First-principles data

Mo4Cu3O12 (Im-3)
functional: BEEF-vdW
density of states within about 0.4 eV of the Fermi level: 0.328 states/eV per atom

Li3BiS4 (lithium bismuth sulfide) (I4/mmm)
functional: MS2
remark: doubtful: it includes the strain energy of another functional's geometry
formation energy: -0.71 eV/atom

Pt-Co-Al compound Pt2CoAl3 (P4/mmm)
functional: OFR2
calculated band gap: 0.00 eV

AgBaNaGeS4 (I-4), on the lattice of NaBaAgSnS4
functional: DFT-PBEsol
bulk modulus: 33 GPa

Sr-Au-Ag compound Sr2Au3Ag4 (Fmmm), on the lattice of Sr2Pd3Ag4
functional: DFT-PBEsol
density of states within about 0.2 eV of the Fermi level: 0.315 states/eV per atom

MnNi5Pd2 (I4/mmm)
functional: DFT-r2SCAN
density of states within about 0.2 eV of the Fermi level: 0.809 states/eV per atom
spin polarisation near the Fermi level: -58.77 %
largest spin moment on one atom: 3.603 μB

Co-In compound CoIn8 (P-62m)
functional: DFT-PBEsol
density of states within about 0.2 eV of the Fermi level: 0.438 states/eV per atom

V5CuFe4 (P4/mmm)
functional: DFT-r2SCAN
remark: doubtful: it relaxed to a cell whose proportions differ from the given one's by over 8%
magnetic moment: 0.01 μB/atom

Mo-Ag-Co compound Mo2Ag3Co3 (Amm2), -3% uniaxial strain along [010]
functional: DFT-r2SCAN
magnetic moment: 0.58 μB/atom

Sr-Ag-Zn compound SrAg4Zn (P-6m2)
functional: DFT-HSE06
elastic constant C44: 22.78 GPa
Poisson's ratio (Hill average): 0.311
longitudinal speed of sound in a polycrystal: 3.534 km/s
transverse speed of sound in a polycrystal: 1.851 km/s
elastic Debye temperature: 220.6 K

InPd6Te (indium palladium telluride) (P4/mmm), +1% uniaxial strain along [110]
functional: MVS
density of states within about 0.2 eV of the Fermi level: 0.431 states/eV per atom

GdMnRuSn2 (I-4m2)
functional: PET-OMat-S (machine-learned potential)
elastic constant C11: 97.26 GPa
elastic constant C12: 76.11 GPa
elastic constant C13: 83.26 GPa
elastic constant C33: 134.2 GPa
elastic constant C44: -71.26 GPa